CaI2 in Pnnm, (001) facet, thickness t = 13.7 Å by HSE06@PBE → valence band maximum below the vacuum level 6.75 eV
FeB-type HfSi, (001) facet, thickness t = 5.2 Å by DFT-PBE → work function φ 4.15 eV
ZrSiO4 in I41/amd by DFT-PBEsol → a-axis lattice constant 6.618 Å, unit-cell edge length c 5.986 Å, crystallographic density D_x 4.644 g/cm^3, mean distance to the closest neighbouring atom 1.715 Å, mean interatomic distance between zirconium and its 8 nearest neighbouring atoms 2.197 Å [observed: a = 6.607, c = 6.009 Å (zircon, natural, slightly radiation-damaged, R200 size fraction, X-ray powder diffraction), density = 4.69 g/cm³ (zircon, single crystal)]
WVS2Te2 in P-6m2, Cr on the vanadium site (Cr_V), substituted fraction x = 1/4 by PBE+D3(BJ) → substitution energy 0.48 eV
Cd2SeTe in P-4m2, neutral Cd-on-Te antisite, 32-atom cell by DFT-PBE → mean outward displacement of first-shell atoms from the defect site -0.115 Å, largest displacement of a host atom 0.745 Å
LaMn2Si2 in I4/mmm, Ga on the Si site (GaSi), substituted fraction x = 1/10 by DFT-PBE → a-axis lattice constant 4.026 Å, unit-cell edge length c 10.68 Å, mean distance between the dopant and its 4 nearest neighbours 2.472 Å, volumetric strain based on volume per atom 1.102 %
marcasite-type RuP2 by DFT-PBE → calculated E_gap 0.49 eV [observed: optical gap = 0.8 eV (300 K, direct)]
GaNbC2 in P63mc, (10-10) facet, thickness t = 8.9 Å by DFT-PBEsol → valence band maximum below the vacuum level 3.10 eV
ZnMn2Se4 in Fd-3m by MACE-MPA-0 (machine-learned potential) → E_f -0.53 eV/atom
YAuO2 in P63/mmc, neutral O vacancy defect (VO), referenced to the elemental phases, 32 atoms per supercell, biaxial ε_∥ = -1.5% in (0001) by SevenNet-0 (machine-learned potential) → formation energy E_f 3.85 eV
Ti4HgPbC2 in P-6m2, (11-20) surface, 4.7 Å film by DFT-PBEsol → mean distance to the closest neighbouring atom 2.247 Å, slab thickness d between the centres of the outermost atoms 3.556 Å, closest atom–atom distance 1.986 Å
Cs6Cl5Br in Cmmm, neutral Cl vacancy defect (VCl) (site 2 of 3), pure-element reservoirs, 24-atom supercell by DFT-PBEsol → formation energy E_f 4.46 eV
WTiC2 in P-6m2, (11-20) facet, thickness t = 5.4 Å by DFT-PBE (remark: doubtful: it includes the strain energy of another functional's geometry) → γ_surf 2.18 J/m²
CuInSe2 in P3m1, (11-20) facet, thickness t = 4.1 Å by DFT-PBEsol → γ_surf 0.30 J/m²
CoNiAl2 in Pmma, (100) surface, 6.1 Å film by PET-OMat-S (machine-learned potential) → γ_surf 1.71 J/m²
PtAu in P4/mmm by DFT-r2SCAN → mixing energy relative to Pt and Au in the Fm-3m structure 79.52 meV per atom
NbSi2 in P3212 by DFT-PBE → DOS within ~0.4 eV of E_F 0.323 states/eV per atom
Fe2PtPd in Pmmm, (110) facet, thickness t = 4.4 Å by DFT-PBE → mean distance to the closest neighbouring atom 2.539 Å, slab thickness d between the centres of the outermost atoms 2.341 Å, closest atom–atom distance 2.491 Å
ordered Sr0.5Ca0.5NbO3 in P4mm by DFT (LDA) → DOS within ~0.4 eV of E_F 0.250 states/eV per atom
WSn3S8 in R-3m, neutral S interstitial, 24-atom cell by DFT-PBE → DOS within ~0.4 eV of E_F 0.294 states/eV per atom
GeSi2N4 in Cc by DFT-PBE → a-axis lattice constant 6.578 Å, lattice parameter b 9.393 Å, unit-cell edge length c 5.722 Å
VTiCN in R3m, (11-20) facet, thickness t = 4.4 Å by DFT (LDA) → mean distance to the closest neighbouring atom 1.972 Å, slab thickness d between the centres of the outermost atoms 3.028 Å, closest atom–atom distance 1.913 Å
Y2PF3 in Cmmm, Si substituting for P, 1 in 4 by DFT-r2SCAN → substitution energy 2.62 eV
VSSe in P63mc, sheet, thickness of 3 layers by PW91 (remark: doubtful) → work function φ 5.54 eV
Ti2CN in P4/mmm, (110) facet, thickness t = 10.7 Å by DFT-PBE → γ_surf 1.40 J/m²
BaCaZr2O6 in Imm2, (100) surface, 11.7 Å film by DFT (LDA) (remark: doubtful: it includes the strain energy of another functional's geometry) → γ_surf 1.27 J/m²
Y3ScGaInN6 in Cm by DFT-PBEsol → E_f -1.24 eV/atom
MoO3-II in P21/m by DFT (LDA) (remark: doubtful: it includes the strain energy of another functional's geometry) → E_f -2.25 eV/atom [observed: MoO3 (Pnma): formation enthalpy = -754.3 kJ/mol, or -1.954 eV/atom]
NaTl-type LiCd, (111) facet, thickness t = 15.5 Å by WC (remark: doubtful: it includes the strain energy of another functional's geometry) → γ_surf 0.69 J/m²
Y2Te2S, neutral Y vacancy defect (VY) in a sheet, calculated in a cell of 35 atoms by DFT-PBE → vertical distance between the top and bottom atoms 6.920 Å, mean outward displacement of first-shell atoms from the defect site -0.090 Å, largest displacement of a host atom 1.267 Å
AgBiO2 in C2/m, (010) facet, thickness t = 8.8 Å by DFT-PBEsol → γ_surf 0.37 J/m²
Ag2S in Cmcm, (100) facet, thickness t = 9.3 Å by DFT-PBEsol → mean distance to the closest neighbouring atom 2.415 Å, slab thickness d between the centres of the outermost atoms 7.975 Å, closest atom–atom distance 2.350 Å